{"formula": "Bi12GeO20(110) (I23) with a Nb2Se(001) (C2/m) overlayer", "xc": "r²SCAN+rVV10", "remark": "this method failed a lab check: work of separation", "W_sep [J m-2]": 0.995}
{"formula": "PtO2(100) (Pnnm) with a Cu(110) (Fm-3m) overlayer, coincidence cell 2", "xc": "r²SCAN+rVV10", "shortest film–substrate distance [Å]": 1.86, "interface dipole (ID) [eV]": -2.52}
{"formula": "MgI2(0001) (P-3m1) with an Al(111) (Fm-3m) overlayer", "xc": "r²SCAN+rVV10", "shortest film–substrate distance [Å]": 3.73, "interface dipole (ID) [eV]": 0.272}
{"formula": "CaGe contact to Ge(110)", "xc": "r2SCAN meta-GGA", "interfacial energy per unit area (γ_int) [J m-2]": 0.499}
{"formula": "Sc4Ga2O", "sg": "I4/mmm", "xc": "r2SCAN meta-GGA", "remark": "the crystal is unstable", "energy liberated by reaction with solid Al [eV per Al atom]": 1.59}
{"formula": "AlBe on amorphous HfO2", "xc": "r²SCAN with HSE06 band edges", "remark": "a learned potential made the glass; doubtful", "E_F − E_v at the interface [eV]": 4.34}
{"formula": "ZrSe2(0001) (P-3m1) with a Zr2Ni(110) (I4/mcm) overlayer", "xc": "r²SCAN+rVV10", "remark": "this method failed a lab check: work of separation", "W_sep [J m-2]": 2.06}
{"formula": "2D heterostructure MoTeS/Bi2Te2S", "xc": "r²SCAN+rVV10", "interlayer binding energy [meV/Å^2]": 15.7, "interfacial distance [Å]": 3.53, "interfacial dipole shift [eV]": 0.0939}
{"formula": "W(111) (Im-3m) with a La(111) (Fm-3m) overlayer, coincidence cell 4", "xc": "r²SCAN+rVV10", "W_sep [J m-2]": 3.39, "shortest film–substrate distance [Å]": 2.73, "work function difference (La minus W) [eV]": -0.912}
{"formula": "Al5C3N(0001) (P63/mmc) with an Er(10-10) (P63/mmc) overlayer", "xc": "r²SCAN+rVV10", "shortest film–substrate distance [Å]": 2.50, "interface dipole (ID) [eV]": 0.619}
{"formula": "amorphous Ga0.7Al0.3O1.5 on 4H-SiC", "xc": "r²SCAN with hybrid band edges", "remark": "a learned potential made the glass; this method failed a lab check: barrier for electrons", "ΔE_c (Ga0.7Al0.3O1.5 relative to 4H-SiC) [eV]": -0.506}
{"formula": "TaN(10-10) (P-62m) with a Pt(111) (Fm-3m) overlayer, coincidence cell 3", "xc": "r²SCAN+rVV10", "W_sep [J m-2]": 4.34, "shortest film–substrate distance [Å]": 2.14, "work function difference (Pt minus TaN) [eV]": 1.14}
{"formula": "2D heterostructure CaI2/phosphorene", "xc": "r²SCAN+rVV10 with HSE06 band edges", "ΔE_c (CaI2 relative to phosphorene) [eV]": 1.38}
{"formula": "NiAl contact to GaAs(110)", "experiment": "NiAl on GaAs: Schottky barrier for electrons = 0.73 eV (n-type)", "xc": "r²SCAN with HSE06 band edges", "remark": "this method failed a lab check: a barrier's change between two contacts on one III–V crystal; this method failed a lab check: a barrier's change between two nitrides or other such compounds on Si or Ge", "E_c − E_F at the interface [eV]": 0.632, "E_F − E_v at the interface [eV]": 0.593}
{"formula": "SrGa4O7(001) (C2/c) with a Mo(110) (Im-3m) overlayer", "xc": "r²SCAN+rVV10", "shortest film–substrate distance [Å]": 2.06, "interface dipole (ID) [eV]": 1.02}
{"formula": "PtSeS on Mo0.25W0.75Te2", "xc": "r²SCAN+rVV10", "interlayer binding energy [meV/Å^2]": 16.1, "interfacial distance [Å]": 3.58, "interfacial dipole shift [eV]": 0.227}
{"formula": "B(10-11) (R-3m) with a Zr(0001) (P63/mmc) overlayer", "xc": "r²SCAN+rVV10", "remark": "this method failed a lab check: work of separation", "W_sep [J m-2]": 4.63}
{"formula": "P6/mmm YGa2(10-11) on Pmmn Cu3Sn(001)", "xc": "r²SCAN+rVV10", "W_sep [J m-2]": 2.05, "shortest film–substrate distance [Å]": 2.37, "work function difference (YGa2 minus Cu3Sn) [eV]": -0.465}
{"formula": "As(0001)/monolayer GaS contact", "xc": "r²SCAN+rVV10", "work of adhesion W_adh for rigid separation [J m-2]": 0.206, "vertical separation d_z at the interface [Å]": 3.66, "WF of the contact [eV]": 4.32, "sheet-induced vacuum level shift [eV]": -0.0742}
{"formula": "InGa3N4(010) (Cm) [wurtzite (11-20)] with an Au(110) (Fm-3m) overlayer", "xc": "r²SCAN+rVV10", "remark": "this method failed a lab check: work of separation", "W_sep [J m-2]": 1.49}
{"formula": "YSi2(001) (I41/amd) with a Cr5B3(001) (I4/mcm) overlayer", "xc": "r²SCAN+rVV10", "W_sep [J m-2]": 5.55, "shortest film–substrate distance [Å]": 2.42, "work function difference (Cr5B3 minus YSi2) [eV]": -0.233}
{"formula": "Ta3Fe deposited on amorphous HfSiO4", "xc": "r2SCAN meta-GGA", "remark": "a learned potential made the glass; this method failed a lab check: effective work function on HfO₂", "eWF [eV]": 3.90}
{"formula": "GaPt deposited on amorphous SiO2", "xc": "r²SCAN with HSE06 band edges", "remark": "a learned potential made the glass; doubtful", "E_F − E_v at the interface [eV]": 4.90}
{"formula": "AlPO4(0001) (P3121) with a Ga2O3(0001) (R-3c) overlayer", "xc": "r²SCAN+rVV10", "shortest film–substrate distance [Å]": 1.74, "interface dipole (ID) [eV]": -2.39}